Calculations on CHCuN7 in P212121 with r2SCAN+rVV10 yield a bulk-to-shear modulus ratio of 1.60, a longitudinal sound velocity v_L of 4.46 km s⁻¹, a transverse sound velocity of 2.61 km s⁻¹, an average sound velocity of 2.89 km s⁻¹, a Θ_D of 378 K and a κ_L,min of 1.0 W/m·K.
With r2SCAN meta-GGA, we obtain for Ga2Se2S in Cc a bulk-to-shear modulus ratio of 1.42, a longitudinal sound velocity v_L of 3.82 km s⁻¹, a transverse sound velocity of 2.30 km s⁻¹, an average sound velocity of 2.54 km s⁻¹, a Θ_D of 261 K and a κ_L,min of 0.56 W/m·K.
With r2SCAN meta-GGA, we obtain for Ca4Nb2O9 in P21/c a bulk-to-shear modulus ratio of 1.83, a longitudinal sound velocity v_L of 7.28 km s⁻¹, a transverse sound velocity of 4.09 km s⁻¹, an average sound velocity of 4.55 km s⁻¹, a Θ_D of 580 K and a κ_L,min of 1.6 W/m·K.
Calculations on HfTaCN in R3m with r2SCAN meta-GGA (remark: metallic, and in good metals electrons carry most of the heat) yield a bulk-to-shear modulus ratio of 1.61, a longitudinal sound velocity v_L of 6.24 km s⁻¹, a transverse sound velocity of 3.64 km s⁻¹, an average sound velocity of 4.04 km s⁻¹, a Θ_D of 534 K and a κ_L,min of 1.5 W/m·K.
Calculations on BaMg8Al4 in I4/mmm with r2SCAN meta-GGA (remark: metallic, and in good metals electrons carry most of the heat) yield a bulk-to-shear modulus ratio of 1.40, a longitudinal sound velocity v_L of 5.98 km s⁻¹, a transverse sound velocity of 3.61 km s⁻¹, an average sound velocity of 4.00 km s⁻¹, a Θ_D of 422 K and a κ_L,min of 0.92 W/m·K.
With r2SCAN meta-GGA, we obtain for CaMgIrSn in Cmc21 (remark: metallic, and in good metals electrons carry most of the heat) a bulk-to-shear modulus ratio of 1.95, a longitudinal sound velocity v_L of 4.03 km s⁻¹, a transverse sound velocity of 2.23 km s⁻¹, an average sound velocity of 2.48 km s⁻¹, a Θ_D of 264 K and a κ_L,min of 0.60 W/m·K.
With r2SCAN meta-GGA, we obtain for Sc6Mg5Ag in Cmmm (remark: metallic, and in good metals electrons carry most of the heat) a bulk-to-shear modulus ratio of 1.64, a longitudinal sound velocity v_L of 5.75 km s⁻¹, a transverse sound velocity of 3.33 km s⁻¹, an average sound velocity of 3.70 km s⁻¹, a Θ_D of 389 K and a κ_L,min of 0.86 W/m·K.
Calculations on Y6GaSn2 in P-62m with r2SCAN meta-GGA (remark: metallic, and in good metals electrons carry most of the heat) yield a bulk-to-shear modulus ratio of 1.52, a longitudinal sound velocity v_L of 4.60 km s⁻¹, a transverse sound velocity of 2.72 km s⁻¹, an average sound velocity of 3.02 km s⁻¹, a Θ_D of 294 K and a κ_L,min of 0.60 W/m·K.